According to DFT (r2SCAN), monoclinic TiVAl [C2/m, monoclinic] has an elastic constant (C46) of -1.3 GPa.

According to DFT (r2SCAN), tetragonal Ti₄VN₄ [I4/m, tetragonal] has an elastic constant (C11) of 411 GPa, an elastic constant (C12) of 96.9 GPa, an elastic constant (C13) of 135 GPa, an elastic constant (C33) of 492 GPa, an elastic constant (C44) of 145 GPa and an elastic constant (C66) of 169 GPa.

At the DFT (r2SCAN) level, orthorhombic Ti₄V₃Cr₅ [Amm2, orthorhombic] shows an elastic constant (C44) of 37.9 GPa, an elastic constant (C55) of 35.2 GPa and an elastic constant (C66) of 29.1 GPa.

According to DFT (r2SCAN), monoclinic ScZr₆Rh₂ [C2/m, monoclinic] has an elastic constant (C11) of 170 GPa, an elastic constant (C12) of 76.7 GPa, an elastic constant (C13) of 60.0 GPa, an elastic constant (C22) of 156 GPa, an elastic constant (C23) of 70.1 GPa and an elastic constant (C33) of 161 GPa.

At the DFT (r2SCAN) level, Ti4In2C [I41/amd] shows an elastic constant (C11) of 259 GPa, an elastic constant (C12) of 76.8 GPa, an elastic constant (C13) of 84.1 GPa, an elastic constant (C33) of 173 GPa, an elastic constant (C44) of 67.9 GPa and an elastic constant (C66) of 97.8 GPa.

At the DFT (r2SCAN) level, monoclinic InRuO₄ [P2₁/c, monoclinic] shows an elastic constant (C11) of 272 GPa, an elastic constant (C12) of 166 GPa, an elastic constant (C13) of 142 GPa, an elastic constant (C22) of 249 GPa, an elastic constant (C23) of 176 GPa and an elastic constant (C33) of 354 GPa.

At the DFT (r2SCAN) level, triclinic Tl₂UTe₂O₈ [P1̄, triclinic] shows an elastic constant (C24) of -1.4 GPa, an elastic constant (C25) of 2.7 GPa, an elastic constant (C26) of 11.6 GPa, an elastic constant (C34) of -3.5 GPa, an elastic constant (C35) of 18.5 GPa and an elastic constant (C36) of 4.7 GPa.

According to r2SCAN+U, triclinic La₄NiCo₃O₁₂ [P1̄, triclinic] has an elastic constant (C45) of 1.4 GPa, an elastic constant (C46) of -3.0 GPa and an elastic constant (C56) of 1.9 GPa.

At the DFT (r2SCAN) level, orthorhombic Sc₄NTe₃ [Cmmm, orthorhombic] shows an elastic constant (C11) of 136 GPa, an elastic constant (C12) of 70.3 GPa, an elastic constant (C13) of 57.4 GPa, an elastic constant (C22) of 106 GPa, an elastic constant (C23) of 35.7 GPa and an elastic constant (C33) of 146 GPa.

At the r2SCAN+rVV10 level, triclinic C₁₂H₁₄N₂S₆ [P1̄, triclinic] shows an elastic constant (C24) of 3.8 GPa, an elastic constant (C25) of 0.2 GPa, an elastic constant (C26) of 1.0 GPa, an elastic constant (C34) of -1.3 GPa, an elastic constant (C35) of -6.6 GPa and an elastic constant (C36) of -0.7 GPa.

At the DFT (r2SCAN) level, monoclinic NiCu₄Al₅ [C2/m, monoclinic] shows an elastic constant (C44) of 89.0 GPa, an elastic constant (C55) of 62.4 GPa, an elastic constant (C66) of 78.5 GPa, an elastic constant (C15) of 10.4 GPa, an elastic constant (C25) of -0.2 GPa and an elastic constant (C35) of 18.2 GPa.

At the DFT (r2SCAN) level, Sc4Co2NiGa [R-3m] shows an elastic constant (C11) of 186 GPa, an elastic constant (C12) of 60.9 GPa, an elastic constant (C13) of 47.7 GPa, an elastic constant (C33) of 199 GPa, an elastic constant (C44) of 61.8 GPa and an elastic constant (C14) of -11.3 GPa.

At the r2SCAN+rVV10 level, orthorhombic Rb₃Cu₂Cl₇ [Ccce, orthorhombic] shows an elastic constant (C11) of 37.9 GPa, an elastic constant (C12) of 14.7 GPa, an elastic constant (C13) of 10.6 GPa, an elastic constant (C22) of 57.1 GPa, an elastic constant (C23) of 14.7 GPa and an elastic constant (C33) of 37.9 GPa.

According to DFT (r2SCAN), Tb2MnGa6 [Fm-3m] has an elastic constant (C11) of 185 GPa, an elastic constant (C12) of 33.8 GPa and an elastic constant (C44) of 32.1 GPa.

At the r2SCAN+rVV10 level, monoclinic Ag₂Te₂Se [C2/m, monoclinic] shows an elastic constant (C11) of 64.3 GPa, an elastic constant (C12) of 54.3 GPa, an elastic constant (C13) of 58.0 GPa, an elastic constant (C22) of 60.9 GPa, an elastic constant (C23) of 55.7 GPa and an elastic constant (C33) of 103 GPa.

According to DFT (r2SCAN), trigonal SrHf(AsO₄)₂ [P3̄, trigonal] has an elastic constant (C11) of 71.9 GPa, an elastic constant (C12) of -5.0 GPa, an elastic constant (C13) of 43.1 GPa, an elastic constant (C33) of 98.7 GPa, an elastic constant (C44) of 43.0 GPa and an elastic constant (C14) of 15.8 GPa.

At the DFT (r2SCAN) level, tetragonal Cu₄TiTe₄ [I4̄2m, tetragonal] shows an elastic constant (C11) of 82.7 GPa, an elastic constant (C12) of 41.4 GPa, an elastic constant (C13) of 43.8 GPa, an elastic constant (C33) of 89.9 GPa, an elastic constant (C44) of 33.4 GPa and an elastic constant (C66) of 38.0 GPa.

At the r2SCAN+rVV10 level, C12H18 [P-1] shows an elastic constant (C24) of -1.5 GPa, an elastic constant (C25) of -1.5 GPa, an elastic constant (C26) of -2.9 GPa, an elastic constant (C34) of 4.1 GPa, an elastic constant (C35) of 1.5 GPa and an elastic constant (C36) of -2.8 GPa.

According to r2SCAN+U, monoclinic NiPdAlF₆ [C2/c, monoclinic] has an elastic constant (C44) of 13.4 GPa, an elastic constant (C55) of 12.9 GPa, an elastic constant (C66) of 27.8 GPa, an elastic constant (C15) of 6.5 GPa, an elastic constant (C25) of -2.2 GPa and an elastic constant (C35) of 5.3 GPa.

At the DFT (r2SCAN) level, monoclinic HfTiC [C2/m, monoclinic] shows an elastic constant (C44) of 124 GPa, an elastic constant (C55) of 43.3 GPa, an elastic constant (C66) of 26.1 GPa, an elastic constant (C15) of -9.3 GPa, an elastic constant (C25) of 29.7 GPa and an elastic constant (C35) of -39.7 GPa.

At the r2SCAN+U level, V7(PO4)6 [P-1] shows an elastic constant (C24) of 6.7 GPa, an elastic constant (C25) of -3.9 GPa, an elastic constant (C26) of -1.6 GPa, an elastic constant (C34) of 16.1 GPa, an elastic constant (C35) of 3.2 GPa and an elastic constant (C36) of -2.9 GPa.

According to DFT (r2SCAN), triclinic Co₂Ru₂Ir₅ [P1̄, triclinic] has an elastic constant (C11) of 592 GPa, an elastic constant (C12) of 192 GPa, an elastic constant (C13) of 151 GPa, an elastic constant (C22) of 603 GPa, an elastic constant (C23) of 164 GPa and an elastic constant (C33) of 620 GPa.

At the DFT (r2SCAN) level, Heusler Fe₂MnGe shows an elastic constant (C11) of 164 GPa, an elastic constant (C12) of 118 GPa and an elastic constant (C44) of 119 GPa.

According to DFT (r2SCAN), tetragonal Mn₂Co₄Ga₂C [I4/mmm, tetragonal] has an elastic constant (C11) of 298 GPa, an elastic constant (C12) of 147 GPa, an elastic constant (C13) of 150 GPa, an elastic constant (C33) of 310 GPa, an elastic constant (C44) of 106 GPa and an elastic constant (C66) of 136 GPa.